Calculated properties

tetragonal Co1 Mn1 Sc1 V1 (110) (P4mm, no. 99) (6.2 Å thick film) was studied in DFT (PBE) (remark: doubtful), where its average DOS within approximately ±0.2 eV of the Fermi level equals 1.285 states/eV per atom.
A neutral Te vacancy in alpha-MnTe (P63/mmc) (36-atom cell) was studied in DFT (PBE), where its average DOS within approximately ±0.4 eV of the Fermi level equals 0.376 states/eV per atom, its spin polarisation near the Fermi level equals 0.26 %, its M_tot per cell equals 0.304 Bohr magnetons and its largest local spin magnetic moment μ_spin equals 4.054 Bohr magnetons.